Simulation summary

the study of a defect in HSE06 (with r²SCAN+rVV10's lattice and size correction) run on tetragonal LiGaO2 [I41/amd], H interstitial (H_i) finished: interstitial hydrogen's donor level below the conduction-band bottom, by HSE06 = 0.48 eV, defect's acceptor level by HSE06, above the valence-band top = 4.95 eV, defect's deepest level by HSE06, from the nearer band edge = 0.48 eV, formation energy of interstitial H⁺ at the valence-band top, from H2 gas, by HSE06 = -1.49 eV